{"compound": "C_i at the asymmetric Σ27 GB of fcc Ir, (1 -4 1)/(-11 -4 5), θ = 35.4°", "system": "site ranked 1 of 148 from the most stable by a learned potential, 1.06 solute atoms per nm²", "method": "PBEsol", "remark": "not checked against measurements", "ΔE_seg (reference: solute at its most stable site in bulk Ir, negative = favourable) [eV]": -2.32}